DFT results

Q: What does DFT (PBEsol) give for LaZnHfAs$_{3}$ [P2$_{1}$/m]?
A: The θ$_{D}$ from elastic constants is 281.6 K.

Q: What does DFT (PBEsol) give for RbCs$_{2}$OCl [P4/mbm]?
A: The θ$_{D}$ from elastic constants is 131.2 K.